First-principles data

4H-silicon carbide, point defect Cu_Si, 4H phase, Si h-site, charge q = 0, 3 unpaired spins, defect density 1e20 cm⁻³, isotropic average by HSE06 (partly with r²SCAN force constants) + T-matrix and Boltzmann transport (remark: the same calculation in r2SCAN missed its lab check; leaves out scattering by the defect's spin or reorientation; from a small supercell, whose images affect the defect strongly) → 300 K lattice thermal conductivity with phonon MFPs boundary-limited to 20 nm 25.3 W/(m K), 300 K lattice thermal conductivity with phonon MFPs boundary-limited to 100 nm 53.2 W/(m K), 300 K lattice thermal conductivity with phonon MFPs boundary-limited to 1000 nm 94.0 W/(m K)
C (space group Fd-3m), interstitial Si, neutral, 2 unpaired electrons, 1e20 defects/cm³ by PBEsol (partly with r²SCAN force constants) + T-matrix and Boltzmann transport (remark: the same calculation in r2SCAN missed its lab check; leaves out scattering by the defect's spin or reorientation; from a small supercell, whose images affect the defect strongly) → 300 K lattice thermal conductivity with phonon MFPs boundary-limited to 20 nm 58.1 W/(m K), 300 K lattice thermal conductivity with phonon MFPs boundary-limited to 100 nm 140 W/(m K), 300 K lattice thermal conductivity with phonon MFPs boundary-limited to 1000 nm 264 W/(m K)
wurtzite AlN (space group P63mc), Br on N's site, charge +2, no free-carrier scattering, averaged over directions by PBEsol (partly with r²SCAN force constants) + T-matrix and Boltzmann transport (remark: the same calculation in r2SCAN missed its lab check on dopants that give free carriers; the defect's scattering is probably a little low) → κ_L at room temperature with 1 × 10¹⁷ defects/cm³ 311 W/(m K), lattice thermal conductivity (LTC) with 1 × 10^18 defects/cm^3 at room temperature 299 W/(m K), phonon contribution to the thermal conductivity at room temperature with 1 × 10¹⁹ defects per cm³ 236 W/(m K), κ_L at room temperature with 1 × 10²⁰ defects/cm³ 112 W/(m K), phononic thermal conductivity at room temperature with 1 × 10²¹ defects per cubic centimetre 36.7 W/(m K)
rhombohedral indium gallium zinc oxide (space group R3m, rhombohedral), point defect Co_In, ordered structure, neutral defects, concentration 1 × 10²⁰ cm⁻³, directionally averaged by PBEsol (partly with r²SCAN force constants) + T-matrix and Boltzmann transport (remark: the same calculation in r2SCAN missed its lab check; the real, disordered material conducts heat much less well) → lattice thermal conductivity at room temperature with defect scattering from the mass difference only 22.4 W/(m K), κ_L (300 K, defect IFC perturbation only) 21.9 W/(m K)
corundum (aluminum oxide), point defect Cu_Al, 1×10^20 uncharged defects per cm³, each with 2 unpaired electrons by PBEsol (partly with r²SCAN force constants) + T-matrix and Boltzmann transport (remark: the same calculation in r2SCAN missed its lab check; leaves out scattering by the defect's spin or reorientation) → κ_lat perpendicular to c at room temperature 31.8 W/(m K), κ_L ∥ c at room temperature 32.0 W/(m K)
α-Ga2O3 (space group R-3c), Na on Ga's site, charge -2, no free-carrier scattering, averaged over directions by PBEsol (partly with r²SCAN force constants) + T-matrix and Boltzmann transport (remark: the same calculation in r2SCAN missed its lab check on dopants that give free carriers; the defect's scattering is probably a little low) → κ_L at room temperature with 1 × 10¹⁷ defects/cm³ 15.3 W/(m K), lattice thermal conductivity (LTC) with 1 × 10^18 defects/cm^3 at room temperature 15.2 W/(m K), phonon contribution to the thermal conductivity at room temperature with 1 × 10¹⁹ defects per cm³ 15.1 W/(m K), κ_L at room temperature with 1 × 10²⁰ defects/cm³ 14.2 W/(m K), phononic thermal conductivity at room temperature with 1 × 10²¹ defects per cubic centimetre 9.99 W/(m K)
beta-silicon nitride, point defect Mg_i, +2 charge state, excluding phonon scattering by free carriers, isotropic average by HSE06 (partly with r²SCAN force constants) + T-matrix and Boltzmann transport (remark: the same calculation in r2SCAN missed its lab check on dopants that give free carriers; the defect's scattering is probably a little low; this method makes the pure crystal's conductivity far too high; rough, as an atom is too loosely held to be harmonic) → κ_L at room temperature with 1 × 10¹⁷ defects/cm³ 204 W/(m K), lattice thermal conductivity (LTC) with 1 × 10^18 defects/cm^3 at room temperature 203 W/(m K), phonon contribution to the thermal conductivity at room temperature with 1 × 10¹⁹ defects per cm³ 194 W/(m K), κ_L at room temperature with 1 × 10²⁰ defects/cm³ 145 W/(m K), phononic thermal conductivity at room temperature with 1 × 10²¹ defects per cubic centimetre 60.5 W/(m K)
rock-salt magnesia, point defect Pt_Mg, defects of charge +2 at 1 × 10²⁰ cm⁻³, no scattering by free electrons or holes by PBEsol (partly with r²SCAN force constants) + T-matrix and Boltzmann transport (remark: the same calculation in r2SCAN missed its lab check on dopants that give free carriers; the defect's scattering is probably a little low) → 300 K lattice thermal conductivity with phonon MFPs boundary-limited to 20 nm 16.0 W/(m K), 300 K lattice thermal conductivity with phonon MFPs boundary-limited to 100 nm 23.5 W/(m K), 300 K lattice thermal conductivity with phonon MFPs boundary-limited to 1000 nm 29.3 W/(m K)